Computed values

| Crystal | Case | Method | Remark | Mean tilt of the tails from the surface normal [degrees] |
|---|---|---|---|---|
| clean tantalum (110) surface | ordered monolayer of the alkyne C8H6 (R-C≡CH → RCC* + ½ H2, R = phenyl), grafting density 3.72 molecules/nm², 2 per simulation cell | rev-vdW-DF2 | this kind of calculation missed its lab check; such tilts were far too large | 25.5 |